[r2SCAN+rVV10] In3NbS6 (R-3m) (remark: the magnetic order is undecided): magnetic moment per atom = 0.11 Bohr magnetons per atom
[DFT (r2SCAN)] monoclinic ScGa5As (P2_1/c): magnetic moment per atom = 0.00 Bohr magnetons per atom
[r2SCAN+U] tetragonal CaMn2GeN4 (I-42m): magnetic moment per atom = 0.00 Bohr magnetons per atom
[DFT (r2SCAN)] orthorhombic Ge2C (Cmmm): magnetic moment per atom = 0.00 Bohr magnetons per atom
[r2SCAN+rVV10] SnReCl6 (P-3): magnetic moment per atom = 0.00 Bohr magnetons per atom
[r2SCAN+rVV10] cubic Sn5Te4 (P-43m): magnetic moment per atom = 0.00 Bohr magnetons per atom
[r2SCAN+rVV10] trigonal MgBeSe2 (P3m1): magnetic moment per atom = 0.00 Bohr magnetons per atom
[r2SCAN+rVV10] MgSn2Sb2 (P63/mmc): magnetic moment per atom = 0.00 Bohr magnetons per atom
[DFT (r2SCAN)] trigonal Cs3(TeO3)I (P3): magnetic moment per atom = 0.00 Bohr magnetons per atom
[r2SCAN+rVV10] Ni2GaAlS5 (R3m): magnetic moment per atom = 0.00 Bohr magnetons per atom
[rev-vdW-DF2] monoclinic Sr2Sb2Te3 (C2/c): magnetic moment per atom = 0.00 Bohr magnetons per atom
[DFT (r2SCAN)] Mg2InO4 (P1): magnetic moment per atom = 0.01 Bohr magnetons per atom